When interstitial C near the interface of SiO2 on 4H-SiC(11-20) (4.6 Å into the amorphous SiO2 from interface 2, bonded to 1 O + 1 Si at charge +2, bonded to 1 O + 2 Si at charge -2) is calculated with r²SCAN (remark: one site in one model; one charge is only metastable; not converged with the cell's size; the same calculation in HSE06 missed its lab check), the -1/-2 trap level above the valence band edge of 4H-SiC is 3.17 eV.